First-principles data

vacuum-separated Hf0.5Zr0.5O2 (111) slab containing 5 cation layers and constructed from the monoclinic structure (space group P21/c), alternately stacked Hf and Zr planes, 1 × (3 O removed, 2 N put in their place) per side per 49 Å² cell / r2SCAN+rVV10 (remark: not checked against measurements) / surface stress along the cell's 7.29 Å edge (positive if tensile): 5.10 N/m / surface stress perpendicular to the cell's 7.29 Å edge (positive if tensile): 0.93 N/m / magnitude of the shear surface stress along the cell's 7.29 Å edge: 0.30 N/m